Cu3AsTe4 [I-42m]; GGA-PBEsol; bulk elastic modulus 60 GPa
CaFe₂P₂ [I4/mmm, no. 139]; r2SCAN+rVV10; bulk elastic modulus 63 GPa
WSb3C8N8H20F24 [P1]; r2SCAN+rVV10; ρ_calc 3.04 g/cm^3; decomposition energy ΔE_d (compound minus competing phases) 143 meV/atom; cohesive energy 4.18 eV per atom
BNaO₄Ti [I-4, no. 82]; r²SCAN; elongation of the Wulff polyhedron 1.12; degree of flatness of the equilibrium particle shape 1; percentage of total facet area from the dominant form in the equilibrium morphology 61 %; average surface energy γ_avg of the Wulff particle 0.606 J m-2; formation energy at a particle size of 5 nm -2.717 eV per atom; sphericity Ψ of the equilibrium particle shape 0.90